First-principles data

compound, system, functional, remark, result
interstitial H in amorphous In-Ga-Zn oxide (In:Ga:Zn = 2:1:3), mean over 3 sites with 1 In around the site, hybrid DFT (HSE06), a learned potential made the glass; not checked against measurements; in r2SCAN it would probably ionise first at some sites, "smallest activation energy for an elementary H jump between metal cations, charge state -1 0.56 eV"
AlHF2(a) → AlF2(a) + H(a) on the Al-terminated (10-11) face of Ni2Al3, -, rev-vdW-DF2, this method missed its lab check, barrier height from the adsorbed reactant to the transition state 0.48 eV; transition-state energy referenced to the vapor-phase reactant -1.86 eV